{"formula": "HfTiO4", "sg": "I41md", "xc": "r2SCAN+D3(BJ)-ATM", "mixing energy relative to TiO2 and HfO2 in the P42/mnm structure [meV per atom]": 23.10}